Calculated properties

## Co1 Gd1 Pb1 Si2 (Fmm2)
PBEsol+DMFT results
largest screened d-shell local moment in the paramagnetic phase: 0.042 Bohr magnetons
largest instantaneous d-shell magnetic moment: 1.319 Bohr magnetons
effective mass enhancement: 1.089

## Ba1 Cu3 O5 Sr1 (Pm)
DFT (r2SCAN) results
length of lattice vector a: 3.948 angstrom
unit cell dimension b: 3.664 angstrom
c-axis lattice parameter: 9.964 angstrom
density: 5.825 g cm⁻³
mean nearest-neighbour distance: 2.063 angstrom

## Hf4 N8 Sn1 Zr1 (Amm2), +1.2% uniaxial strain along [010]
hybrid DFT (HSE06) results
calculated Eg (direct): 1.434 eV

## Au1 Co3 Ni4 (Cm)
hybrid DFT (HSE06) results
calculated band-gap energy: 0.00 eV

## O3 S1 (P2_1/c), +6.75% shear strain between [001] and [010]
r²SCAN+D4 results
energy at which optical absorption first reaches 10 per micrometre: 7.162 eV
reflectivity at 589 nm: 6.669 %
real refractive index (589 nm): 1.696
optical constant k at λ = 589 nm: 0.000
real refractive index (193 nm): 2.013
optical constant k at λ = 193 nm: 0.001

## Pd2 Ti1 (I4/mmm), at 5 GPa
WC results
electronic density of states near the Fermi level (within about 0.2 eV): 0.695 states/eV per atom
mean Fermi speed: 3.284 10⁵ m/s

## Nb1 W1 (Cmmm)
MS2 results
electronic density of states near the Fermi level (within about 0.2 eV): 0.618 states/eV per atom
mean Fermi speed: 7.549 10⁵ m/s

## Ru4 Ta1 (I4/m)
MACE-MPA-0 (machine-learned potential) results
arithmetic mean of the Voigt and Reuss shear moduli: 116.7 GPa
isotropic Young's modulus in the Voigt–Reuss–Hill (VRH) scheme: 305.1 GPa
elastic constant C11: 402.0 GPa
elastic constant C12: 202.7 GPa
elastic constant C13: 198.1 GPa
elastic constant C33: 374.5 GPa

## Br1 Cs2 I5 V1 (I4mm)
DFT (r2SCAN) results
maximum spin magnetic moment on a single atom: 1.230 Bohr magnetons

## F6 Ga1 Ti1 (R-3)
SevenNet-0 (machine-learned potential) results
lowest zone-center optical phonon frequency (negative if imaginary): 52.34 cm-1

## AgAlS2 (Pna21), +1.5% uniaxial strain along [001]
r²SCAN+SOC results
strain-induced change in total energy: 1.269 meV/atom
uniaxial stress (+ tensile, − compressive): 1.288 GPa

## L12 PdCu3, -2% uniaxial strain along [111]
MS2 results
electronic density of states near the Fermi level (within about 0.2 eV): 0.368 states/eV per atom
mean Fermi speed: 6.874 10⁵ m/s

## Co3 In12 Ni1 (Amm2), at 3 GPa
DFT (r2SCAN) results
atomic volume: 19.9 Å³ per atom

## Tl2PBi (I-42d), +3% shear strain between [001] and [110]
DFT-PBEsol results
electronic density of states near the Fermi level (within about 0.2 eV): 0.142 states/eV per atom
strain-induced change in total energy: 1.886 meV/atom
shear component of the stress tensor: 0.575 GPa

## Hf1 Pb3 S10 V1 (P3m1), on the lattice of HfVSn3S10
rev-vdW-DF2 results
electronic density of states near the Fermi level (within about 0.4 eV): 0.330 states/eV per atom
spin polarization P close to the Fermi level: 47.73 %
maximum spin magnetic moment on a single atom: 1.253 Bohr magnetons

## Co3 Cu1 Mo3 (R3m), at 8 GPa
MACE-MPA-0 (machine-learned potential) results
atomic volume: 12.9 Å³ per atom

## Ga4 Mn1 Ni5 (P4/mmm), at 10 GPa
WC results
electronic density of states near the Fermi level (within about 0.2 eV): 0.505 states/eV per atom
spin polarization P close to the Fermi level: -10.26 %
maximum spin magnetic moment on a single atom: 3.485 Bohr magnetons

## Al1 Fe2 Ir2 Sn1 Ti2 (P-4m2), -2% uniaxial strain along [110]
DFT-PBEsol results
atomic volume: 13.7 Å³ per atom

## tetragonal BaWO4, +2% biaxial strain in the (100) plane
DFT-PBEsol results
atomic volume: 16.8 Å³ per atom

## Ag2 In1 Sb1 Se4 (I-4m2), +1% biaxial strain in the (001) plane
DFT (r2SCAN) results
length of lattice vector a: 5.712 angstrom
c-axis lattice parameter: 11.45 angstrom
density: 6.832 g cm⁻³
mean nearest-neighbour distance: 2.822 angstrom
smallest first-neighbour distance of silver: 2.856 angstrom
distance from silver to the furthest atom in its first coordination sphere: 2.952 angstrom

## CsInTlBi (R3m)
DFT-PBEsol results
ΔEf: -0.13 eV/atom

## Hg3 S1 Te2 (Imm2)
Stillinger-Weber (force field) results
remark: without LO-TO splitting
maximum zone-center phonon frequency (no LO-TO splitting): 329 cm-1

## Pd7Sn (Fm-3m)
DFT (r2SCAN) results
ΔEf: -0.27 eV/atom

## As1 Au1 Sr1 (P-6m2), at 1.5 GPa
DFT (r2SCAN) results
atomic volume: 24.3 Å³ per atom

## L12 PtNi3 (Pm-3m), +1.2% shear strain between [110] and [001]
DFT (r2SCAN) results
calculated band-gap energy: 0.00 eV

## C1 In1 Mo1 Nb1 (P-3m1)
SevenNet-l3i5 (machine-learned potential) results
remark: without LO-TO splitting
maximum zone-center phonon frequency (no LO-TO splitting): 543 cm-1

## C11b Cr2Al (I4/mmm), at 4 GPa
DFT-PBEsol results
electronic density of states near the Fermi level (within about 0.2 eV): 0.846 states/eV per atom
mean Fermi speed: 2.757 10⁵ m/s

## Al2 C1 Sn1 (R-3m)
DFT-PBEsol results
elastic constant C13: 45.34 GPa
elastic constant C33: 201.7 GPa
elastic constant C44: 16.90 GPa
isotropic Poisson ratio (VRH): 0.313

## Mg2 S1 Te1 (Cm)
DFT (r2SCAN) results
ΔEf: -1.28 eV/atom

## Hf4ZrTiN4O6 (Cm), at 4 GPa
DFT (r2SCAN) results
atomic volume: 13.3 Å³ per atom

## CaFe3O4 (Pm-3m), spins 120° order
hybrid DFT (HSE06) results
remark: doubtful
calculated band-gap energy: 2.40 eV

## Ba2 La1 O6 Ta1 (C2/m)
HSE06+BSE results
remark: doubtful
binding energy Eb of the lowest-energy direct exciton: 0.605 eV
589 nm refractive index with excitonic contributions included: 2.187